DFT results

1. Sc₆Bi₂SbTe₃ in C2/m, (001) biaxial strain, ε∥ = -4.5%, ε⊥ = 0: LDA density of states within about 0.4 eV of the Fermi level 0.505 states/eV per atom